Computed values

With HSE, we obtain for BaAlPbH (space group P3m1) a theoretical least direct gap of 0.82 eV, a theoretical band gap with spin-orbit coupling of 0.43 eV and a theoretical least direct gap with spin-orbit coupling of 0.43 eV.
Calculations on Y₄N₂Te₂S (space group C2/m) with HSE yield a theoretical least direct gap of 1.11 eV, a theoretical band gap with spin-orbit coupling of 0.99 eV and a theoretical least direct gap with spin-orbit coupling of 1.07 eV.